| crystal | case | theory | remark | magnitude of the difference between its faces' vacuum levels [eV] |
|---|---|---|---|---|
| a free-standing (111) film of 5 cation layers cut from cubic (Fm-3m) ZrO2 | with 1 HF taken up on each face per 45 Å² cell | r2SCAN+rVV10 | not checked against measurements; the film left that phase as it relaxed, and what it became depends on the search; sensitive to the arrangement of H | 0.00 |